compound, case, theory, remark, result
reaction TiCl* + H* → Ti* + HCl* on Si/Ti-terminated C54-TiSi2(131) (axes a < b < c), -, harmonic transition-state theory on RPBE//rev-vdW-DF2, "freeing the products takes more than this barrier; no saddle, and the path may rise further; a reactant or product has no intact minimum", "log₁₀(k_1/s⁻¹), forward step, per site with θ = 1 for each adsorbed reactant, T = 200 °C -7.7; log₁₀(k_1/s⁻¹), forward step, per site with θ = 1 for each adsorbed reactant, T = 300 °C -4.0; log₁₀(k_1/s⁻¹), forward step, per site with θ = 1 for each adsorbed reactant, T = 400 °C -1.3"
the reaction HCO* → CH* + O* on Rh(111) precovered with 4.0 C per nm², 1.01 nm² cell, harmonic transition-state theory on rev-vdW-DF2, "this method missed its lab check on clean surfaces' barriers; the layer rearranges into a higher form than its reference, and a lower one may exist", "log10 of the rate constant of the forward reaction in s⁻¹ at 200 °C -3.2; log10 of the rate constant of the forward reaction in s⁻¹ at 300 °C -0.4; log10 of the rate constant of the forward reaction in s⁻¹ at 400 °C 1.6; common logarithm of the rate constant of the back reaction in s⁻¹ per site, at 300 °C and unit coverages -0.4"